Calculations on Cr on Al's site in InAlP2 [P-4m2] with DD-RSH-CAM (remark: this method missed its lab check) yield a highest stable charge of 0.00 e and a lowest stable charge of -1 e.